We ran r2SCAN meta-GGA on the (10-11) Pd3S2 surface (space group R32) and found that its work function is 4.90 eV. We ran r2SCAN meta-GGA on Zr4FeN2 (space group Cmcm) and found that its largest atomic moment is 1.82 μB, its magnetisation is 0.00 T, its size of the spin polarisation at Fermi level is 0.00 % and its lead of parallel spins over the best other order is -19 meV per magnetic atom. When Sc2In4O9 (space group P-3c1) is calculated with HSE06 hybrid DFT, the least vertical distance from the electrons' band to the next, near its edge, in HSE06, up to 5 eV is 0.84 eV. We ran the study of adsorption in HSE06+D4 (starting from r2SCAN's structures) on the (001) Ba2InO3F surface (space group P4/nmm) and found that its adsorption energy of CO by HSE06+D4 is -0.19 eV. We ran HSEsol on BaAs2S4 (space group Cc) and found that its formation energy is -0.81 eV/atom. When SrAu4Cd2 (space group I4/mmm) is calculated with r2SCAN meta-GGA, the bulk modulus is 87 GPa. We ran HSE06 hybrid DFT on Ca2SiO4 (space group Fd-3m) and found that its theoretical least direct gap is 4.43 eV. When Eu2OsH5 (space group I4mm) is calculated with r2SCAN meta-GGA, the bulk modulus is 58 GPa. We ran PET-MAD, on structures that it relaxed and DFT didn't on the (11-20) IrAl3 surface (space group P6_3/mmc) (remark: on (11−20), with the saddle 0.33 eV below the gas) and found that its barrier to splitting gaseous CO by a learned potential, which relaxed the structures is 0.00 eV. When CsBiS2 (space group R-3m) is calculated with r2SCAN+rVV10, the bulk modulus is 43 GPa. When Cd31Be8RhTe40 (space group P1) is calculated with r2SCAN+rVV10, the shear modulus is 17 GPa and the Young's modulus is 46 GPa. We ran r2SCAN meta-GGA on TaV5C4 (space group C2/m) and found that its shear modulus is 123 GPa and its Young's modulus is 315 GPa. We ran r2SCAN meta-GGA on La2Pd3Cd (space group Pnma) and found that its bulk modulus is 82 GPa. When a B interstitial defect (B_{i}) in Mn4Si7 (space group P-4c2) is calculated with DFT (PBEsol) (remark: may include the filling of a band), the binding energy of one added B atom is -2.91 eV. We ran r2SCAN meta-GGA on cubic vacancy-ordered double perovskite Rb2SnI6 and found that its formation energy is -1.01 eV/atom. When AgCd2AlTe4 (space group I-4) is calculated with r2SCAN+rVV10, the volume is 32.4 Å³/atom. When Ag2HgGeTe2Se2 (space group C2) is calculated with r2SCAN+rVV10, the formation energy is -0.15 eV/atom. When La2Zn7Ga (space group P4mm) is calculated with r2SCAN meta-GGA, the theoretical band gap is 0.00 eV. We ran r2SCAN+rVV10 on the (111) Sc2Au2Sn surface (space group P4/mbm) and found that its work function is 3.88 eV. When the (0001) RuO3 surface (space group P6_322) is calculated with r2SCAN meta-GGA, the surface energy is 0.60 J/m2. We ran r2SCAN meta-GGA on LiYbO2 (space group I4_1/amd) and found that its formation energy is -2.91 eV/atom. When Th5Bi3 (space group P6_3/mcm) is calculated with r2SCAN+rVV10 (remark: the magnetic order is undecided), the largest atomic moment is 0.14 μB, the magnetisation is 0.06 T, the size of the spin polarisation at Fermi level is 30 % and the lead of parallel spins over the best other order is 3 meV per magnetic atom. When wurtzite CdTe is calculated with r2SCAN meta-GGA, the density is 5.65 g/cm³, the energy above competing phases is -331 meV/atom and the cohesive energy is 2.24 eV/atom. Experimentally, it has a density of 5.9 g/cm³ (wurtzite, 300 K). Experimentally, CdTe (F-43m) has a cohesive energy of 2.06 eV per atom (heats of formation). We ran r2SCAN meta-GGA on TlSc4Se3 (space group P6_3/mmc) and found that its formation energy is -1.44 eV/atom.